Simulation summary

When the elementary step Ir(1,5-cyclooctadiene)(cyclopentadienyl)* → Ir(cyclo[CCH2CH2CHCHCH2CH2CH])(cyclopentadienyl)* + H* over Ir(100) (cod: 1,5-cyclooctadiene) is calculated with rev-vdW-DF2 (remark: this method puts whole depositions too far uphill; an adsorbate's ring lies on the surface, and has nearly left its metal), the reaction energy (each species adsorbed separately) is -3.35 eV. When SiH2I2* → SiHI2* + H* on NiSi(111) (Ni/Si-terminated) with 1.3 nm⁻² of preadsorbed N,N'-diisopropylacetamidinate (1.54 nm² cell, iPr-amd: N,N'-diisopropylacetamidinate) is calculated with RPBE//rev-vdW-DF2 (remark: not checked against measurements; an adsorbed state may be short-lived), the reaction energy (each species adsorbed separately) is -0.29 eV. When the reaction S-S + H2O → S-OH + H-S of one molecule with one S-S bond in non-crystalline GeS2 (one 2.06 Å bond taken as representative, with the attacked S bonded to 1 S and 1 Ge and the leaving S bonded to 1 S and 1 Ge at an angle of 102° to the bond) is calculated with PBE0-D3(BJ) on r2SCAN+rVV10 geometries (remark: the same calculation in r2SCAN+rVV10 missed its lab check on reaction energies; a learned potential made the glass), the reaction energy (from the free gas and the empty glass, negative if favourable) is 0.74 eV. We ran r2SCAN+rVV10//rev-vdW-DF2 on Al(C2H5)I* → Al(C2H5)* + I* on η2-CuAl(001) (Al/Cu-terminated, axis convention b < c < a) (remark: this method puts whole depositions too far uphill) and found that its reaction energy (each species adsorbed separately) is 0.08 eV. When Hf(NH2)F4* dissociation into HfF4* and NH2* on the Hf/N-terminated HfN(100) surface is calculated with optB88-vdW//rev-vdW-DF2 (remark: this method puts whole depositions too far uphill), the reaction energy (each species adsorbed separately) is 1.01 eV. When the reaction HCOOH* → CHOH* + O* on Ru(10-15) precovered with 0.6 cymene per nm² (1.69 nm² cell, cymene: p-cymene) is calculated with r2SCAN+rVV10//rev-vdW-DF2 (remark: not checked against measurements; an adsorbed state may be short-lived; the search may have missed a lower arrangement of the layer), the reaction energy (each species adsorbed separately) is -0.50 eV. We ran HSE06-D3(BJ)//r2SCAN+rVV10 on the etch step ClF3(g) → ClF (near the surface, with no covalent bond to it) + 2 F (each on 2 Zr), with the surface's O-Zr and O-O formed (ClF3 breaking its Cl-F bond) on uncovered monoclinic ZrO2 (001) (cell area 1.07 nm²) (remark: not checked against measurements; other bonds change too; the surface is metastable, as it has a lower form) and found that its reaction energy (from the separated reactants to the product) is -4.39 eV. When the reaction Al(N(CH3)2)Cl* → Al(N(CH3)2)* + Cl* on Al/Cu-terminated θ-CuAl2(101) is calculated with optB88-vdW//rev-vdW-DF2 (remark: this method puts whole depositions too far uphill), the reaction energy (each species adsorbed separately) is 0.32 eV.